First-principles data

Sc2In2As3F3 in C2
functional: LAK
remark: doubtful
directionally averaged hole effective mass (harmonic mean): 1.284 m_0